pre-reaction complex of the gas-phase protolysis ZrCl3F + HF → ZrCl2F2 + HCl, singlet state by PW6B95-D3(BJ)//ωB97X-D3(BJ) (remark: not checked against measurements) => enthalpy change from the free reactants at 298 K -27.8 kJ mol⁻¹
gas-phase ligand-exchange reaction SiH3F + BH3 → SiH4 + BH2F by transition-state theory with Eckart tunneling on CCSD(T)//ωB97X-D3(BJ) (remark: not checked against measurements) => log10 of the bimolecular rate constant in cm³/(molecule·s) at 100 °C (high-pressure limit) -21.1, log10 of the bimolecular rate constant in cm³/(molecule·s) at 200 °C (high-pressure limit) -19.3, log10 of the bimolecular rate constant in cm³/(molecule·s) at 300 °C (high-pressure limit) -18.1, log10 of the bimolecular rate constant in cm³/(molecule·s) at 400 °C (high-pressure limit) -17.3
aqueous Si-H bond oxidation of SiH3-H by H2O2 (with HF), 3 additional explicit water molecules, 1 M preassociated etchant, single-step oxidation by ωB97M-V/C-PCM//B3LYP-D4 (remark: this method missed its lab check) => maximum Gibbs energy rise from the reactants or any minimum to a later transition state at 25 °C 143.6 kJ mol⁻¹, log10 of the pseudo-first-order Eyring rate constant per bond in s⁻¹ at 25 °C and 1 mol/L preassociated etchant -12.4
a layer of atomic F on the Ni-terminated δ-Ni2Si(100) surface, axes b < a < c, 5.7 F atoms/nm² by rev-vdW-DF2 (remark: this method missed its lab check on pure metals; the clean slab may be magnetic) => average F adsorption energy referenced to gaseous HF less half a H2 molecule, negative if exothermic -0.78 eV
the reaction H2O* → OH* + H* on Al-terminated NiAl(100) by optB88-vdW//rev-vdW-DF2 (remark: not checked against measurements) => Δ_rE for separately adsorbed species -1.68 eV
amorphous In-Ga oxide (In:Ga = 1:2), Ga atom (bonded to 5 O at 1.87 to 2.09 Å), defect-free, quenched sample 5 by LAK on r2SCAN geometries (remark: such values missed their lab check; a learned potential made the glass) => nuclear quadrupole coupling constant C_Q of ⁷¹Ga 15.0 MHz
amorphous fluorinated silicon oxide (SiOF) with 7 at.% fluorine (simulation cell Si36F8O68), reaction Si-O + H2S → Si-SH + H-O of one molecule with one Si-O bond, reacted configuration for one typical 1.62 Å bond, starting first shell of attacked Si: 4 O, of departing O: 2 Si, starting angle at O 142° by r2SCAN+rVV10 (remark: the glass is a bond-switching model) => d(Si–O) between the attacked and leaving atoms 3.29 Å, Si(attacked)–S(molecule) distance 2.11 Å, d(S_molecule–H_transferred) 2.21 Å, distance d(O–H) between the leaving and transferred atoms 0.97 Å
amorphous 2:1:3 indium-gallium-zinc oxide, H atom (of a hydroxyl; nearest O at 0.985 and 1.61 Å; its O has Zn at 2.05 Å (which has 5 O), Zn at 2.06 Å (5 O), In at 2.21 Å (6 O)) at interstitial H (charge -1; as a hydroxyl; nearest metals In at 2.3 Å, In at 2.5 Å, Zn at 2.5 Å, Zn at 2.6 Å and Zn at 2.7 Å) by r2SCAN (remark: such values missed their lab check, which had only other elements; a learned potential made the glass; metals trap two of the electrons, and in HSE06 such forms are almost never as stable as charge +1) => ²H C_Q 0.214 MHz, asymmetry parameter η of the electric field gradient tensor 0.06
AlN(10-10) terminated by Al–NH2 and N–H groups (one per surface Al and N, respectively), reaction N-AlMeCl* + H → N-AlCl* + CH4 (ligand's removal by a hydrogen atom; following N-H* + AlMe2Cl → N-AlMeCl* + CH4; the grafted Al is bonded to one N and one NH2 of the surface), computational cell spanning 0.93 nm^2 by rev-vdW-DF2//r2SCAN+rVV10 (remark: not checked against measurements) => reactant E_ad (negative for exothermic adsorption) -0.12 eV, ΔE_rxn (separated reactants → separated products) -1.41 eV, reaction energy from isolated reactants to adsorbed products (before desorption) -1.55 eV, energy of desorption of the volatile reaction product 0.14 eV
TiO2 (anatase, 16 f.u.) with Ti partially replaced by 2 Sc and 1 Mo, minimum-energy configuration among those examined, at zero applied stress by HSE06 on r2SCAN+rVV10 geometries (remark: the same calculation in r2SCAN+rVV10 missed its lab check; the rutile cell can't hold a distortion that may lower it; these methods wrongly put other TiO2 phases below rutile) => E_rel (rutile reference) -86.5 meV per formula unit
W_Zn defect near the interface between amorphous HfO2 and the amorphous InGaZn4O7 beneath it, 0.3 Å from interface 1 on the amorphous HfO2 side by HSE06 (remark: one site in one model; one charge is only metastable; includes a wider rearrangement of the stack; this method missed its lab check) => defect level (+4/+3) above E_V of a-InGaZn4O7 3.00 eV, defect level (+3/+2) above E_V of a-InGaZn4O7 3.61 eV
excess nitrogen atom in a-Al60Ti40, mean across simulation cells, at the energetically most favorable site by r2SCAN (remark: a learned potential made the glass) => nitrogen–host closest-approach distance 1.97 Å, N coordination number 5.7
reaction Al(CH3)3* → Al(CH3)2* + CH3* on Rh(211) precovered with 1.7 hfac per nm², 1.78 nm² cell, hfac: hexafluoroacetylacetonate by rev-vdW-DF2 (remark: this method missed its lab check on clean surfaces' barriers; the layer has a lower arrangement that the search missed; the layer rearranges into a higher form than its reference, and a lower one may exist; the search may have missed a lower arrangement of the layer) => energy of the activated complex relative to the reactant in the gas phase -1.79 eV
encounter complex of CuI and CH3OH en route to the oxidative-addition product CuH(CH3O)I in the gas phase, singlet state by ωB97M-V//ωB97X-D3(BJ) (remark: not checked against measurements) => enthalpy change from the free reactants at 298 K -104.9 kJ mol⁻¹
HCOOH* → HCO* + OH* over Ru(0001) precovered with 1,3-cyclohexadiene at 1.9 nm⁻², 1.59 nm² cell, chd: 1,3-cyclohexadiene by harmonic transition-state theory on rev-vdW-DF2 (remark: this method missed its lab check on clean surfaces' barriers) => log10 k_f(200 °C) in s⁻¹ 10.0, log10 k_f(300 °C) in s⁻¹ 10.4, log10 k_f(400 °C) in s⁻¹ 10.7
a shorted capacitor of wurtzite AlN (0001) between Al(111) electrodes, 8 cation planes thick, fcc Al strained to fit the film, abrupt single-domain model, polarized from bottom to top, with one N vacancy in the outermost layer at the bottom interface, one per 58 Å², neutral cell, planes counted from the interface that the polarization points away from by r2SCAN+rVV10 (remark: not checked against measurements; an electrode reconstructed) => mean QTAIM charge of the cations in cation plane 7 2.40 e, mean QTAIM charge of the cations in cation plane 8 2.12 e